DFT results

| Crystal | Symmetry | System | Theory | Calculated widest gap near the Fermi level [eV] | Calculated gap between filled and empty levels [eV] |
|---|---|---|---|---|---|
| YGaAl2N4 | Pm | Ge substituting for Ga, 1 in 4 | DFT-r2SCAN | 2.267 | 0.000 |
| Al$_8$AsP$_6$Sb | Amm2, no. 38 | arsenic-site selenium, 1 of 4 replaced | DFT-PBEsol | 0.818 | 0.000 |